Within DFT (r2SCAN), silver niobium oxide (AgNbO3) [Pmc21, No. 26] is found to have a decomposition energy ΔE_d (compound minus competing phases) of 16 meV/atom. LiSrH2I [I4mm] was studied in DFT (r2SCAN), where its decomposition energy ΔE_d (compound minus competing phases) equals 98 meV/atom. BeICl [Ima2] was studied in r²SCAN+rVV10, where its decomposition energy ΔE_d (compound minus competing phases) equals 31 meV/atom. RbTl2BSe3 [P21/c, No. 14] was studied in r²SCAN+rVV10, where its decomposition energy ΔE_d (compound minus competing phases) equals 9 meV/atom.